{"compound": "V₅S₈", "space_group": "C2/m", "method": "DFT-r2SCAN", "remark": "the magnetic order is undecided", "net magnetic moment μ [μB per atom]": 0.1}
{"compound": "ordered RuGe₀.₅Si₀.₅", "space_group": "P2₁", "system": "temperature: 600, bands: hse06, doping: 19", "method": "r2SCAN's bands fitted to HSE06's (with spin-orbit coupling)", "band gap (+) or band overlap (−) of the band structure used, in HSE06 with SOC [eV]": 0.53}
{"compound": "Bi₃In", "space_group": "P3̄m1", "method": "r2SCAN+rVV10", "formation energy per atom [eV per atom]": 0.1}
{"compound": "Bi₃YTe₆", "space_group": "R3̄m", "method": "r2SCAN+rVV10", "D_calc [g/cm3]": 7.01, "E_compound − E_competing phases [meV per atom]": 15, "cohesive energy per atom [eV per atom]": 3.31}
{"compound": "NiNb₂Se₆", "space_group": "P3̄m1", "method": "r2SCAN+rVV10", "volume per atom [Å3/atom]": 21}
{"compound": "HfNb4Mo", "space_group": "P4/mmm", "method": "DFT-PBEsol", "compression modulus [GPa]": 175}
{"compound": "PbIn₃Ni₄Zr₂Hf₂Li₃", "space_group": "Cm", "system": "temperature: 300", "method": "DFT-r2SCAN", "lattice contribution to the c-axis thermal conductivity at 300 K from Boltzmann transport theory at the r2SCAN level [W/(m·K)]": 5.05}
{"compound": "Mn₃As", "space_group": "Cmcm", "method": "DFT-r2SCAN", "max. atomic moment [μB]": 4.00, "magnetization [T]": 0.00, "magnitude of the spin polarisation of the Fermi-level density of states [%]": 0.00}
{"compound": "Ba3Lu2YInO9", "space_group": "R3", "method": "DFT-HSE06", "theoretical minimum direct band gap [eV]": 4.85}
{"compound": "NiAl4", "space_group": "Imma", "method": "r2SCAN, from the Fermi surface", "mean plasma frequency [eV]": 3.75}
{"compound": "CsSbO₅H₄", "space_group": "P1̄", "method": "r2SCAN, averaged at 300 K, over all directions", "direction-averaged hole mass [mₑ]": 22.56}
{"compound": "BiTlO₂", "space_group": "Pbcm", "method": "DFT-r2SCAN", "shear modulus of elasticity [GPa]": 13, "tensile modulus [GPa]": 31}
{"compound": "TaK₂SbO₆", "space_group": "Fm3̄m", "method": "DFT-HSE06", "theoretical minimum direct band gap [eV]": 4.54, "D_calc [g/cm3]": 6.34, "E_compound − E_competing phases [meV per atom]": 28}
{"compound": "Sb₂TeSe₂(010) surface", "space_group": "Pnma", "method": "r2SCAN+rVV10", "ionization potential (IP) [eV]": 5.2}
{"compound": "SnO", "space_group": "P31c", "method": "r2SCAN+rVV10", "compression modulus [GPa]": 31, "measured": "SnO (P4/nmm): bulk modulus = 35 GPa"}
{"compound": "KGeNbO5", "space_group": "Pna21", "method": "DFT-r2SCAN", "theoretical VBM–CBM gap [eV]": 4.0}
{"compound": "chalcopyrite CuBTe₂", "method": "r2SCAN+rVV10", "shear modulus of elasticity [GPa]": 47, "tensile modulus [GPa]": 118}
{"compound": "IrMgSr₃O₆", "space_group": "R3̄c", "method": "DFT-r2SCAN", "D_calc [g/cm3]": 6.41, "E_compound − E_competing phases [meV per atom]": -6, "cohesive energy per atom [eV per atom]": 5.34}
{"compound": "Sn₂Ba₃O₅S₂", "space_group": "P4/mmm", "method": "r2SCAN+rVV10", "volume per atom [Å3/atom]": 18}
{"compound": "BiRhSe", "space_group": "P213", "system": "temperature: 600, bands: hse06, carriers: electrons, doping: 19", "method": "perturbation theory (r2SCAN)", "high-frequency dielectric constant used as input to AMSET": 26.8}
{"compound": "NbTiSrTl₅Se₈(100) surface", "space_group": "Pc", "system": "same facet, different termination", "method": "r2SCAN+rVV10", "γ_surf [J/m²]": 0.3}
{"compound": "SnMgLi", "space_group": "F4̄3m", "method": "r2SCAN+rVV10", "volume per atom [Å3/atom]": 24}
{"compound": "Hf₆BC₅", "space_group": "C2/m", "method": "DFT-r2SCAN", "D_calc [g/cm3]": 12.44, "E_compound − E_competing phases [meV per atom]": 88, "cohesive energy per atom [eV per atom]": 7.84, "DOS at the Fermi level [per eV per atom]": 0.22}
{"compound": "Sn₅Hf₃S₁₂", "space_group": "Pm", "method": "r2SCAN+rVV10", "shear modulus of elasticity [GPa]": 21, "tensile modulus [GPa]": 51}